Simulation summary

Formula & System & Theory & Remark & Electron affinity [eV] \\
\hline
ordered In0.5Ga0.5S & two-dimensional crystal & PBEsol & doubtful & 4.50 \\
Hf1 S1 Te1 & two-dimensional crystal, in-plane strain: +0.5%, biaxial & HSE06 & doubtful & 4.53 \\
Ca1 Cl4 Mg1 & two-dimensional crystal & TPSS & - & 2.49 \\
Sb2 Se1 Te2 & two-dimensional crystal, in-plane strain: +1.2%, biaxial & r2SCAN & - & 4.49 \\
GeBi2STe3 & sheet & LAK & doubtful & 4.62 \\
ordered In0.5Ga0.5Te & two-dimensional crystal & HSE06 & doubtful & 3.66 \\
Ga1 Se1 & two-dimensional crystal & LDA & - & 3.68 \\
O1 Pb1 & two-dimensional crystal & HSE06 & - & 1.73 \\
ordered Mg0.5Cd0.5Cl2 & two-dimensional crystal & LDA & - & 4.07 \\
Bi2 Ge1 Te4 & two-dimensional crystal & WC & doubtful & 4.22 \\
Bi2Se2Te & sheet & PBEsol & - & 4.93 \\
Bi1 Pb3 Sb5 Te12 & two-dimensional crystal & PBEsol & - & 4.36 \\
Bi1 Mn1 Sb1 Te4 & two-dimensional crystal & SCAN & - & 4.18 \\
O1 S2 Sb2 & two-dimensional crystal, in-plane uniaxial ε = +4.8%, ⊥ shortest lattice translation, other dimensions kept constant & r2SCAN & - & 3.31 \\
Pb1 S1 Se1 Sn1 & two-dimensional crystal & LAK & doubtful & 2.21 \\
Cd1 I2 & two-dimensional crystal & HSE06 & - & 3.30 \\
Se2 Sn1 & two-dimensional crystal, using the SnS2 cell parameters & HSE06 & - & 4.93 \\
In1 Te1 & two-dimensional crystal & PBE+D3(BJ)+SOC & - & 3.82 \\
ordered GaTe0.5Se0.5 & two-dimensional crystal, in-plane strain: +1%, biaxial & PBEsol & doubtful & 4.30 \\
Mo1 S3 & two-dimensional crystal, uniaxially strained by +1.5% along a shortest lattice vector & r2SCAN & doubtful: the cells may differ in a second way, such as a distortion that only some of them made, so their differences needn't come from the stated change & 5.50 \\
GaSBr & sheet & PBEsol & - & 4.85 \\
MoTe2 & sheet, -1% biaxial strain in its plane & PBE & - & 3.70 \\
Br6 Cd2 Sn1 & two-dimensional crystal, using the Mg2SnBr6 cell parameters & PBE+D3(BJ) & - & 3.85 \\
ordered W0.5Mo0.5O3 & two-dimensional crystal, in-plane strain: +1.6%, biaxial & HSE06@PBE & doubtful & 6.23 \\